Simulation summary

crystal	system	theory	remark	segregation energy from the same sort of site in bulk MoSi2 (negative if bound) (most stable site) [eV]
Cl substituting for Mo at the (112)[1-10] symmetric tilt grain boundary in C11b MoSi2	1.22 solute atoms per nm²	GGA-PBEsol	not checked against measurements	-1.95